DFT results

[Ce(C6H5O3)(H2O)6]²⁺ in aqueous solution, dodecahedral, doublet, ligand bound by 1 carbonyl O and 1 phenolic O; ligand, in any protonation state: maltolate by B3LYP-D4/C-PCM with no outer waters => bond length from Ce to the ligand's phenolic O 2.355 Å, bond length from Ce to the ligand's carbonyl O 2.487 Å, shortest bond length from Ce to water 2.580 Å, longest bond length from Ce to water 2.644 Å